compound; space group; system; method; remark; result
Sr6IrRh; No. 38; neutral vacancy on the Sr sublattice (site 1 of 4), 24 atoms per supercell; HSE06 hybrid DFT; -; DOS within ~0.4 eV of EF 0.511 states/eV per atom
Hf4C3S; No. 166; neutral O interstitial, 32 atoms per supercell; HSE12s; -; DOS within ~0.4 eV of EF 0.154 states/eV per atom
BaAu2Ga2; No. 129; In replacing Ga (4-fold site), 1/16 substitution; BEEF-vdW; doubtful; DOS within ~0.4 eV of EF 0.566 states/eV per atom
ordered Si0.5Ge0.125Sn0.375; No. 35; -; DFT (PBEsol); -; DOS within ~0.4 eV of EF 0.090 states/eV per atom
HfMoAs; No. 157; neutral vacancy on the Mo sublattice, 27 atoms per supercell; WC; -; DOS within ~0.4 eV of EF 0.500 states/eV per atom
NbWTi2O8; No. 47; In replacing Ti (site 1 of 2), 1/6 substitution; DFT-LDA; -; DOS within ~0.4 eV of EF 0.497 states/eV per atom
Zr4AlN2; Cmcm; neutral O interstitial, 28-atom cell; r2SCAN meta-GGA; -; DOS within ~0.4 eV of EF 0.366 states/eV per atom
Y2Ni2Sn; No. 10; -; DFT (PBEsol); -; DOS within ~0.4 eV of EF 0.682 states/eV per atom
Ga5N2P2Sb; No. 8; neutral Ga on the N site (1-fold site), 30 atoms per supercell; DFT (PBEsol); doubtful: a label or description may not fit the structure that was computed; DOS within ~0.4 eV of EF 0.172 states/eV per atom
L12 FePd3; -; Sb replacing Fe, x_Sb = 11.1%; LDA (VWN); -; "DOS within ~0.4 eV of EF 1.072 states/eV per atom; spin polarization near EF -50.47 %; total spin magnetic moment of the cell 33.65 μ_B; maximum atom-resolved spin moment 3.256 μ_B"
Ba3Zn4Ga2; No. 12; Ge replacing Ga, x_Ge = 25%; MN12-L; -; DOS within ~0.4 eV of EF 0.844 states/eV per atom
ZrTiVN3; P3m1; C substituting for N (next to 3 Ti and 3 V), 1 in 12; DFT (PBEsol); -; DOS within ~0.4 eV of EF 0.456 states/eV per atom
Zn3Al; No. 139; -; DFT-LDA; -; DOS within ~0.4 eV of EF 0.320 states/eV per atom
RbCu4Se3; No. 123; Au replacing Cu, 1/16 substitution; r2SCAN+SOC; -; DOS within ~0.4 eV of EF 0.487 states/eV per atom
Pt4GeSi; P4/mmm; neutral Pt-on-Ge antisite, 24-atom cell; DFT (PBEsol); -; DOS within ~0.4 eV of EF 0.387 states/eV per atom
CaLa2CSn; P2/m; -; r2SCAN meta-GGA; -; DOS within ~0.4 eV of EF 0.282 states/eV per atom
Y3PtGa3Sn2; No. 157; neutral vacancy on the Sn sublattice, 27 atoms per supercell; DFT (PBEsol); -; DOS within ~0.4 eV of EF 0.449 states/eV per atom
MnFeGa; No. 107; Ni replacing Fe, x_Ni = 11.1%; DFT (PBEsol); doubtful; "DOS within ~0.4 eV of EF 0.813 states/eV per atom; spin polarization near EF -0.24 %; total spin magnetic moment of the cell 0.893 μ_B; maximum atom-resolved spin moment 1.484 μ_B"
HfTa2Nb2C5; No. 166; -; r2SCAN meta-GGA; -; DOS within ~0.4 eV of EF 0.280 states/eV per atom
MnCoNi2; No. 123; Fe replacing Co, x_Fe = 12.5%; DFT (PBEsol); -; "DOS within ~0.4 eV of EF 1.333 states/eV per atom; spin polarization near EF 18.28 %; total spin magnetic moment of the cell 37.42 μ_B; maximum atom-resolved spin moment 2.650 μ_B"
Hf5ZrC3N3; Amm2; -; r2SCAN meta-GGA; -; DOS within ~0.4 eV of EF 0.210 states/eV per atom
ordered In0.5Ga0.5Sb; No. 21; -; OFR2; -; DOS within ~0.4 eV of EF 0.398 states/eV per atom
NbWCo10Pt2Al2; Imm2; -; optPBE-vdW; -; "DOS within ~0.4 eV of EF 1.136 states/eV per atom; spin polarization near EF -35.69 %; maximum atom-resolved spin moment 1.193 μ_B"
BaSr2Mg; P4mm; -; v2-sregTM; -; DOS within ~0.4 eV of EF 1.239 states/eV per atom
Zr5C4N; Immm; -; DFT-LDA; -; DOS within ~0.4 eV of EF 0.182 states/eV per atom
Ta2Ge; No. 140; Sn replacing Ge, x_Sn = 25%; OFR2; -; DOS within ~0.4 eV of EF 0.611 states/eV per atom
YAu3; No. 59; Ga replacing Au (site 1 of 2), 1/24 substitution; HISS; -; DOS within ~0.4 eV of EF 0.301 states/eV per atom
WIr2Pd; No. 187; Au replacing Pd, 25% Au doping, +0.75% biaxial strain in the (0001) plane; BLYP; -; DOS within ~0.4 eV of EF 0.596 states/eV per atom
CuGe4; No. 152; -; DFT (PBEsol); -; DOS within ~0.4 eV of EF 0.409 states/eV per atom
Ta4CrCo7; No. 10; large pair separation; r2SCAN meta-GGA; doubtful: the cells may be in different spin or electronic states, so their differences needn't come from the stated change; DOS within ~0.4 eV of EF 1.224 states/eV per atom
La2Ni4AuSb3; No. 115; neutral Sb interstitial, 30 atoms per supercell; vdW-DF2; -; DOS within ~0.4 eV of EF 0.541 states/eV per atom
Sc3Ru2In3; P31m; neutral Ru-on-Sc antisite, 24-atom cell; r2SCAN meta-GGA; -; DOS within ~0.4 eV of EF 0.690 states/eV per atom